Computed values

1. aqueous-phase [Cu(SO₃)(H₂O)₃], square pyramidal, doublet, ligand bound by 2 O; ligand, in any protonation state: sulfite: B3LYP-D4/C-PCM with 12 explicit outer waters mean bond length from Cu to the ligand's O 2.018 Å, mean bond length from Cu to water 2.097 Å, number of hydrogen bonds donated to the outer waters 6, number of hydrogen bonds accepted from the outer waters 7
2. aqueous-phase [Cu(NO₃)(H₂O)₃], tetrahedral, singlet, ligand bound by 1 O; ligand, in any protonation state: nitrate: B3LYP-D4/C-PCM with 12 explicit outer waters mean bond length from Cu to the ligand's O 2.007 Å, mean bond length from Cu to water 2.210 Å, number of hydrogen bonds donated to the outer waters 6, number of hydrogen bonds accepted from the outer waters 6